DFT results

| Compound | Case | Theory | Remark | Si 2p chemical shift relative to the same atom in the absence of the defect [eV] |
|---|---|---|---|---|
| SiO2 on Si(110) | Si atom (bonded to 3 O at 1.60 to 1.65 Å and 1 Si at 2.31 Å; 1.3 Å from the defect's centre; 2.1 Å into the amorphous SiO2 from the interface) at an O vacancy (charge 0; 2.5 Å into the amorphous SiO2 from the interface) in a stack | r2SCAN ΔSCF on HSE06 geometries | atoms' shifts narrowly missed their lab check; one small model of the interface; the frozen core made Si's shifts 12% too large in test molecules | -0.82 |